In8N2AsP3Sb2 (C2); r2SCAN; first-shell ⟨d⟩ at the In site: 2.206 Å